Calculated properties

* InMe3 adsorbed on Si0.5Ge0.5(100)-(2×1), with one Cl on each dimer atom, coverage 0.82 per nm², reacted: split into InCH3Cl (with Cl from the surface, on Si) and C2H6 (unbound), 2 In-C bonds opened and 1 C-C bond formed: r2SCAN+rVV10 (remark: not checked against measurements; one random arrangement of the alloy; other products may be lower) reactive adsorption energy from the gas (negative if exothermic) -1.83 eV
* HF adsorbed on bare bixbyite In2O3(111), coverage 0.56 per nm², reacted: split into F (on In) and H (on O), 1 F-H bond opened: r2SCAN+rVV10 (remark: not checked against measurements; other products may be lower) reactive adsorption energy from the gas (negative if exothermic) -2.17 eV
* Ta(NMe2)5 adsorbed on amorphous SiO2 with 4.1 OH per nm², coverage 0.69 per nm², reacted: TaC10H31N5 (with H from the surface, on O): RPBE-D3//r2SCAN+rVV10 (remark: the same calculation in r2SCAN+rVV10 missed its lab check; one small patch, and a learned potential made the glass; the surface is metastable, as it has a lower form; other products may be lower) reactive adsorption energy from the gas (negative if exothermic) -1.98 eV
* MeCHO adsorbed on Si(100)-(2×1), with one H on each dimer atom, coverage 0.85 per nm², reacted: C2H5O (with H from the surface, on Si): HSE06-D3//r2SCAN+rVV10 (remark: not checked against measurements; other products may be lower) reactive adsorption energy from the gas (negative if exothermic) -1.85 eV
* AlMe2(OiPr) adsorbed on Ru(0001), with a full layer of H in fcc hollows, coverage 0.99 per nm², reacted: split into AlC4H10O (on Ru) and CH4 (with H from the surface, unbound), 1 Al-C bond opened: rev-vdW-DF2 (remark: not checked against measurements; counts from the monomer, though the vapour can be largely dimers; other products may be lower) reactive adsorption energy from the gas (negative if exothermic) -1.81 eV
* Sn(NMe2)4 adsorbed on bare cubic TaN(100), distorted, coverage 0.65 per nm², reacted: split into SnC6H18N3 (on Ta) and C2H6N (on Ta), 1 Sn-N bond opened: rev-vdW-DF2 (remark: the same calculation in r2SCAN+rVV10 missed its lab check; the thin slab distorts; the surface is metastable, as it has a lower form; other products may be lower) reactive adsorption energy from the gas (negative if exothermic) -5.75 eV
* WF6 adsorbed at the bare (110) facet of NiAl, coverage 1.08 per nm², reacted: split into WF5 (on Al and Ni) and F (on Al), 1 W-F bond opened: rev-vdW-DF2 (remark: the same calculation in r2SCAN+rVV10 missed its lab check; other products may be lower) reactive adsorption energy from the gas (negative if exothermic) -1.57 eV
* SiCl4 adsorbed at the bare (110) facet of InAs, coverage 0.64 per nm², reacted: split into SiCl3 (on As) and Cl (on In), 1 Si-Cl bond opened: r2SCAN+rVV10 (remark: this method missed its lab check; other products may be lower) reactive adsorption energy from the gas (negative if exothermic) -1.22 eV
* HBr adsorbed on hydroxylated monoclinic HfO2(-111), with 2.3 terminal OH, 2.3 bridging OH and 2.3 H2O per nm², coverage 0.76 per nm², reacted: split into Br (on Hf) and H (on O), 1 Br-H bond opened: rev-vdW-DF2//r2SCAN+rVV10 (remark: not checked against measurements; other products may be lower) reactive adsorption energy from the gas (negative if exothermic) -1.45 eV
* InMe3 adsorbed on Ge(100)-(2×1), with one OH and one H on each dimer, and every OH on the same side of the row, coverage 0.78 per nm², reacted: split into InC2H6 (on O) and CH3 (on Ge), 1 In-C bond opened: HSE06-D3//r2SCAN+rVV10 (remark: not checked against measurements; other products may be lower) reactive adsorption energy from the gas (negative if exothermic) -1.61 eV
* atomic O adsorbed on hydroxylated rutile SnO2(110), with 4.7 terminal OH and 4.7 bridging OH per nm², coverage 0.78 per nm², reacted: O2H (with OH from the surface, on Sn): HSE06-D3//r2SCAN+rVV10 (remark: not checked against measurements; depends on the slab's thickness; other products may be lower) reactive adsorption energy from the gas (negative if exothermic) -1.79 eV
* PH3 adsorbed at the bare (110) facet of RuAl, coverage 1.00 per nm², reacted: split into PH (on Ru) and 2 × H (on Ru), 2 P-H bonds opened: rev-vdW-DF2 (remark: the same calculation in r2SCAN+rVV10 missed its lab check; other products may be lower) reactive adsorption energy from the gas (negative if exothermic) -3.16 eV